Computed values

O hopping along the coincidence-site interface of Rh(111) with Si-terminated cubic 3C-SiC(111), 4:3 supercell match, relative rotation 30°, with the strain (0.7% and 0.7%) applied to SiC by GGA-PBEsol (remark: the same calculation in r2SCAN missed its lab check; an idealized interface) → migration barrier of the interstitial O (along [-101]) 1.46 eV, migration barrier of the interstitial O (along [1-21]) 1.46 eV